DFT results

Li₂ZnO₂ (P2₁/c) / r2SCAN / ΔEf -1.82 eV/atom
CaUO4 (Cmmm), no spin / r2SCAN / ΔEf -3.41 eV/atom; vs experimental value: CaUO4 (R-3m): formation enthalpy -1998.3 kJ/mol (298 K)